Simulation summary

## amorphous indium gallium oxide with an atomic In:Ga ratio of 1:1, O atom (neighbours Ga at 1.87 Å (which has 4 O), Ga at 2.00 Å (5 O), In at 2.11 Å (4 O), In at 2.56 Å (5 O)), melt-quench model no. 5, without defects
HSE06 ΔSCF on r²SCAN geometries results
remark: not checked against measurements; a learned potential made the glass
ΔBE(O 1s) relative to the O mean in the defect-free film: 0.50 eV